Computed values

In2SeS in R3m by rVV10 -> volume 28.9 Å³/atom
CdBe3SSe3 in R3m, #160 by PBEsol -> lattice constant a 7.496 Å, lattice constant c 9.247 Å
3R-NbS2 in R3m, sheet, 1 layer by LDA (remark: doubtful: it includes the strain energy of another functional's geometry) -> formation energy -1.19 eV/atom
epsilon-TiH2 in I4/mmm, neutral Ti vacancy, under +1.6% of biaxial strain in the (001) plane, 24-atom cell by AM05 (remark: doubtful: the average over energy may be far from the value at the Fermi level itself, and can even change the other way) -> density of states within about 0.4 eV of the Fermi level 0.314 states/eV per atom
AuCrS2 in R-3m, #166, (11-20)-oriented surface, film 3.6 angstroms in thickness by PBE -> mean distance to the nearest neighbour 2.290 Å, distance between the film's outermost nuclei 2.136 Å, shortest distance between two atoms 2.277 Å
HfTaNbC3 in I4mm, #107, neutral vacancy on the niobium sublattice, cell size N_atoms = 30 by PBE -> mean outward shift of the defect site's first shell of neighbours 0.063 Å, largest shift of a host atom 0.140 Å
Al2Si2O7 in C2/c by rigid-ion Morse (force field) -> volume 10.3 Å³/atom
Cu2GaAlO4 in P-3m1, #164, (10-10)-oriented surface, film 10.1 angstroms in thickness by r²SCAN (remark: doubtful: it includes the strain energy of another functional's geometry) -> surface energy 1.01 J/m2
SnGeTe2 in Cm, (010) surface, 8.6 Å film by PBEsol -> computed smallest direct gap 0.613 eV
CGeSi4 in Imm2, (010) surface, 7.2 Å film by PET-MAD-S 1.6 (machine-learned potential) -> surface energy 1.31 J/m2
beta-LiPb in Pm-3m, (110) surface, 14.9 Å film by PBE+D3 (remark: doubtful: it includes the strain energy of another functional's geometry) -> surface energy 0.68 J/m2
CsRbClBr in P4mm by PBEsol -> volume 33.7 Å³/atom